bare Co(0001), Co atom (in C11H10Co2O5; bonded to 4 C, and to 4 Co of the surface) of the adsorbed product of the step CCTBA → CO* + C11H10Co2O5* (CCTBA dissociates at its Co-C bond), coverage 1.19 per nm²
functional: RPBE ΔSCF on r²SCAN+rVV10 geometries
remark: not checked against measurements; the product may have lower forms; about the mean of a spin-split line; less sure for a transition metal in a compound
core-level Co 2p3/2 binding-energy shift (relative to Co bonded to 5 C and Co in gaseous CCTBA, after adding the adsorbate-free surface's work function): -2.96 eV